Calculated properties

* clean C54-TiSi$_2$(001), C atom (bonded to 2 H, and to 2 Si and Ti of the surface) of intact adsorbed CH2, coverage 0.64 per nm²: r²SCAN+rVV10 (remark: the thin slab distorts; the surface is metastable, as it has a lower form) C-H bond length (min) 1.11 Å, largest bond length d(C–H) 1.12 Å, shortest adsorbate–surface C–Si distance 1.94 Å, longest C–Si bond length to the surface 1.95 Å, distance from adsorbate C to the bonded surface Ti atom 2.55 Å, height along the surface normal, measured from the adsorbate-free slab's topmost heavy atom 1.0 Å
* amorphous HfO$_2$ with 6.7 F atoms/nm², Cl atom (bonded to Zr) of intact adsorbed ZrCl4, coverage 0.84 per nm²: HSE06 ΔSCF on r²SCAN+rVV10 geometries (remark: not checked against measurements; one small patch, and a learned potential made the glass; the surface is metastable, as it has a lower form; a bond of the surface opens) Cl 2p3/2 binding energy shift relative to Cl bonded to Zr in gas-phase ZrCl$_4$ -1.24 eV
* Ni$_2$Si (Pnma, no. 62), vanadium at the Si position: optB86b-vdW on r²SCAN geometries (remark: not checked against measurements) solution energy of V relative to bulk V and bulk Si 1.46 eV
* HfSi2 (Cmcm), free-standing 1.3 nm diameter [100] nanowire, 30 atoms per repeat, as Hf10Si20, 300 K, current along the wire: PBEsol + non-self-consistent spin-orbit coupling on rescaled r²SCAN geometries (remark: not checked against measurements; partly reconstructed from the ideal cut) G$_{ball}$ 3.97 G₀, ballistic Landauer conductance per cross-sectional area G/A 0.234 ×10¹⁵ S/m², Sharvin conductance per unit area relative to the bulk value 0.635, conductivity ratio σ/σ$_{bulk}$ assuming equal, constant relaxation times 0.238
* Re_2 cluster adsorbed on Ir(111), lowest form found, unreacted with the surface: r²SCAN+rVV10 (remark: this method missed its lab check) per-atom dissociation energy of the supported cluster into isolated adatoms 0.34 eV, adatom detachment energy (one atom, final state an isolated adatom) 0.69 eV, energy per atom relative to the bulk metal 2.07 eV, cluster binding energy per atom with respect to atoms in vacuum (> 0 if bound) 5.89 eV
* Si$_{0.5}$Ge$_{0.5}$(100)-(2×1):H (one H per dimer atom), etch step (*Ge)2(*SiH)Ge• + CH2F2(g) → (*Ge)2(*SiH)GeF + CH2F(g) (the dangling bond taking F from CH2F2), 1.22 nm² cell: r²SCAN+rVV10 (remark: its k-points omit Γ, so the gap may be too wide; one random arrangement of the alloy) highest occupied orbital energy of the initial slab on the absolute vacuum scale -4.99 eV, lowest unoccupied level of the slab relative to the vacuum level before reaction -4.10 eV, highest occupied energy level of the slab relative to vacuum after the reaction step and removal of any gaseous product -5.38 eV
* gaseous CoCp(CO)(OH2)⁻, doublet, in loosely held pieces, anion of: aqua(carbonyl)(cyclopentadienyl)cobalt: ωB97X-D3(BJ) net Hirshfeld charge on the Co atom -0.05 e, spin population (Hirshfeld) of the cobalt atom 1.32
* WC (P$\bar{6}$m2, no. 187), WC-type structure, under a constant hydrostatic tension of 2 GPa, in tension along [0001], other stresses relaxed, stress and strain counted from the hydrostatic state: DFT (PBEsol) (remark: not checked against measurements; in r2SCAN an instability sets in before the peak) theoretical tensile strength, taken at the first true-stress peak 107.7 GPa, engineering strain corresponding to the ideal tensile strength 27.5 %
* surface reaction cyclo[CCHCHCHCH](ads) → cyclo[CCCHCHCH](ads) + H(ads) on Rh(100): r²SCAN+rVV10//rev-vdW-DF2 (remark: not checked against measurements) ΔE$_r$ (each adsorbed species calculated separately) 0.03 eV
* clean InP(110) slab, F atom (in F5W; bonded to W; F-W 1.88 Å) of the adsorbed product of the step WF6 → WF5* + F*, coverage 0.68 per nm²: PBEsol ΔSCF on r²SCAN+rVV10 geometries (remark: not checked against measurements; the product may have lower forms; less sure, as electrons probably drifted into a level that the hole pulls down) F 1s binding energy shift relative to F bonded to W in gas-phase WF$_6$ -4.13 eV
* Fd-3m diamond containing 5.5×10²¹ cm⁻³ of substitutional Sb (3.12% of all C sites), periodic array of neutral dopants, at the undoped r2SCAN lattice, no spin-orbit coupling: DFT (r2SCAN) (remark: not checked against measurements) rigid-band Fermi level above the CBM of the pristine host at the same electron density 0.642 eV, N(E$_F$) of the undoped host with rigid bands filled to the same electron concentration 1.5e+22 per eV per cm³
* Mo (Im$\bar{3}$m, no. 229), bismuth as a solute on the (110) face, unreconstructed, with the step along [1-11], on the vicinal (5 4 -1) surface with terraces 11.5 Å wide, one Bi per 8.1 Å of step, with Bi in place of a top-layer Mo atom at the step's foot: DFT (PBEsol) (remark: the guest largely left this site as it relaxed; converged only to about 0.04 eV) work function change relative to the clean surface 0.02 eV
* the gas-phase protolysis TaI5 + CH3SH → Ta(CH3S)I4 + HI: ωB97M-V//ωB97X-D3(BJ) (remark: this method missed its lab check on transition metals' reaction enthalpies) ΔH$_r$(T = 298 K) 5.5 kJ mol⁻¹, ΔG$_r$ at 1 bar and 100 °C 9.9 kJ mol⁻¹, ΔG$_r$ at 1 bar and 200 °C 10.8 kJ mol⁻¹, ΔG$_r$ at 1 bar and 300 °C 11.7 kJ mol⁻¹, ΔG$_r$ at 1 bar and 400 °C 12.3 kJ mol⁻¹
* bixbyite Y$_2$O$_3$, Au at the Y position, on the 24d site with 6 O neighbours at a mean 2.28 Å, in the growth that favours it most, with chemical potentials relative to the elements of 0 eV for Au and -8.04 eV for Y: r²SCAN with HSE06 band edges (remark: an unsure finite-size correction; not checked against measurements) ΔE$_f$(q = -4) with the Fermi energy at the VBM 18.18 eV
* ordered In$_{0.25}$Al$_{0.75}$As (P$\bar{4}$3m, no. 215), Ge at the As position, an ordered alloy: DD-RSH-CAM (remark: this method missed its lab check) lower limit of the stable charge states -1 e
* a-InZnO (In:Zn = 2:1), Zn atom (bonded to 4 O at 1.97 to 2.04 Å), defect-free, quenched sample 7: HSE06 on r²SCAN geometries (remark: such values missed their lab check; a learned potential made the glass) ⁶⁷Zn NQCC (C_Q) 14.2 MHz